DFT results

Compound & Space group & System & Theory & Defect formation enthalpy ΔH$_f$ [eV] \\
\hline
rhombohedral Mg$_2$Ni$_3$B & R$\bar{3}$m, No. 166 & neutral boron antisite on the nickel site, 24-atom supercell, referenced to the pure elements & GGA-PBEsol & 1.01 \\